First-principles data

Formula	Space group	Case	Theory	Remark	Result
hexagonal Co4 Fe1	P-6m2	-	EAM (force field)	-	bulk modulus 175 GPa
Hf2IrAl3	P63/mmc	neutral Al vacancy, 36-atom cell	r2SCAN-L	-	density of states within about 0.4 eV of the Fermi level 0.793 states/eV per atom
orthorhombic La3 O12 Ti4	Amm2	v_O (q = 0) center (site 4 of 5), 38 atoms per supercell	SOGGA	-	density of states within about 0.4 eV of the Fermi level 0.331 states/eV per atom
orthorhombic Hg3 Se1 Te2	Imm2	(010) surface plane, d_slab = 20.3 Å	vdW-DF2	doubtful: it includes the strain energy of another functional's geometry	surface energy 0.15 J/m²